Sr2YAlTe5 (Cmc21) was studied in r2SCAN+rVV10, where its average QTAIM atomic volume of Sr equals 20.7 Å³, its average QTAIM atomic volume of Y equals 16.4 Å³, its average QTAIM atomic volume of Al equals 8.4 Å³ and its average QTAIM atomic volume of Te equals 46.3 Å³.

KCdNpBr6 (P-31c) was studied in r2SCAN+U, where its average QTAIM atomic volume of K equals 23.3 Å³, its average QTAIM atomic volume of Cd equals 17.2 Å³, its average QTAIM atomic volume of Np equals 22.4 Å³ and its average QTAIM atomic volume of Br equals 43.0 Å³.

Within r²SCAN, Zr<sub>3</sub>S<sub>4</sub> (No. 2) is found to have an average QTAIM atomic volume of Zr of 13.5 Å³ and an average QTAIM atomic volume of S of 24.7 Å³.

Within r²SCAN, SnMg<sub>2</sub>Rb<sub>3</sub>F<sub>9</sub> (No. 164) is found to have an average QTAIM atomic volume of Rb of 23.4 Å³, an average QTAIM atomic volume of Mg of 4.6 Å³, an average QTAIM atomic volume of Sn of 17.8 Å³ and an average QTAIM atomic volume of F of 14.9 Å³.

Within r2SCAN+rVV10, InCdTlBr<sub>4</sub> (No. 11) is found to have an average QTAIM atomic volume of Tl of 31.9 Å³, an average QTAIM atomic volume of Cd of 20.1 Å³, an average QTAIM atomic volume of In of 30.4 Å³ and an average QTAIM atomic volume of Br of 37.9 Å³.

Within r²SCAN, HgBaLiF<sub>6</sub> (No. 149) is found to have an average QTAIM atomic volume of Li of 3.0 Å³, an average QTAIM atomic volume of Ba of 26.4 Å³, an average QTAIM atomic volume of Hg of 16.1 Å³ and an average QTAIM atomic volume of F of 16.6 Å³.

Within r²SCAN, Ir<sub>2</sub>CaBaN<sub>2</sub> (No. 115) is found to have an average QTAIM atomic volume of Ba of 24.2 Å³, an average QTAIM atomic volume of Ca of 12.2 Å³, an average QTAIM atomic volume of Ir of 25.2 Å³ and an average QTAIM atomic volume of N of 12.2 Å³.

Within r²SCAN, AgBi<sub>6</sub>O<sub>20</sub>As<sub>4</sub> (No. 2) is found to have an average QTAIM atomic volume of Ag of 15.8 Å³, an average QTAIM atomic volume of Bi of 19.0 Å³, an average QTAIM atomic volume of As of 7.8 Å³ and an average QTAIM atomic volume of O of 14.4 Å³.

Co8RhS8 (Fm-3m) was studied in r²SCAN, where its average QTAIM atomic volume of Co equals 10.5 Å³, its average QTAIM atomic volume of Rh equals 14.8 Å³ and its average QTAIM atomic volume of S equals 17.3 Å³.

Mn3Pd7Cu2 (Fmmm) was studied in r²SCAN, where its average QTAIM atomic volume of Mn equals 10.8 Å³, its average QTAIM atomic volume of Pd equals 16.6 Å³ and its average QTAIM atomic volume of Cu equals 12.0 Å³.

Zn<sub>2</sub>Sr<sub>3</sub>O<sub>4</sub>Cl<sub>2</sub> (No. 139) was studied in r²SCAN, where its average QTAIM atomic volume of Sr equals 16.5 Å³, its average QTAIM atomic volume of Zn equals 10.8 Å³, its average QTAIM atomic volume of O equals 13.5 Å³ and its average QTAIM atomic volume of Cl equals 28.2 Å³.

Within r2SCAN+rVV10, PdFrPo (No. 12) is found to have an average QTAIM atomic volume of Fr of 43.7 Å³, an average QTAIM atomic volume of Pd of 24.6 Å³ and an average QTAIM atomic volume of Po of 43.9 Å³.